Simulation summary

Formula, Space group, Method, Result
CuMnIn4S8, R3m, r²SCAN, average on-site force constant of Cu 49 N/m; average on-site force constant of Mn 101 N/m; average on-site force constant of In 128 N/m; average on-site force constant of S 117 N/m
Na3BN2, P2_1/c, r²SCAN, average on-site force constant of Na 57 N/m; average on-site force constant of B 561 N/m; average on-site force constant of N 324 N/m
MgMn5Se6, C2/m, r²SCAN, average on-site force constant of Mg 61 N/m; average on-site force constant of Mn 55 N/m; average on-site force constant of Se 85 N/m
Sr2GeO4, I4/mmm, r²SCAN, average on-site force constant of Sr 137 N/m; average on-site force constant of Ge 385 N/m; average on-site force constant of O 177 N/m
HfFeIrAl, F-43m, r²SCAN, average on-site force constant of Hf 291 N/m; average on-site force constant of Fe 172 N/m; average on-site force constant of Ir 264 N/m; average on-site force constant of Al 146 N/m
NaGdSe2, R-3m, r2SCAN+rVV10, average on-site force constant of Na 30 N/m; average on-site force constant of Gd 124 N/m; average on-site force constant of Se 88 N/m
chalcopyrite AgAlS2, -, r²SCAN, average on-site force constant of Ag 45 N/m; average on-site force constant of Al 203 N/m; average on-site force constant of S 156 N/m
YAlSe3, Cmc2_1, r2SCAN+rVV10, average on-site force constant of Y 131 N/m; average on-site force constant of Al 161 N/m; average on-site force constant of Se 114 N/m
Pt3In7, Im-3m, r²SCAN, average on-site force constant of Pt 130 N/m; average on-site force constant of In 93 N/m
CaRh6As4, P-6m2, r²SCAN, average on-site force constant of Ca 87 N/m; average on-site force constant of Rh 150 N/m; average on-site force constant of As 177 N/m
BaCu2As2, I4/mmm, r²SCAN, average on-site force constant of Ba 64 N/m; average on-site force constant of Cu 65 N/m; average on-site force constant of As 100 N/m
CrSnAsO6, P4_2nm, r2SCAN+U, average on-site force constant of Cr 367 N/m; average on-site force constant of Sn 449 N/m; average on-site force constant of As 501 N/m; average on-site force constant of O 270 N/m
SrZrGe2O7, C2, r²SCAN, average on-site force constant of Sr 140 N/m; average on-site force constant of Zr 363 N/m; average on-site force constant of Ge 578 N/m; average on-site force constant of O 252 N/m
Fe3B7O13Cl, R3c, r2SCAN+U, average on-site force constant of Fe 149 N/m; average on-site force constant of B 543 N/m; average on-site force constant of O 425 N/m; average on-site force constant of Cl 61 N/m
columbite CaNb2O6, -, r²SCAN, average on-site force constant of Ca 123 N/m; average on-site force constant of Nb 548 N/m; average on-site force constant of O 227 N/m
MnInAlTe4, I-4, r2SCAN+rVV10, average on-site force constant of Mn 89 N/m; average on-site force constant of In 116 N/m; average on-site force constant of Al 132 N/m; average on-site force constant of Te 103 N/m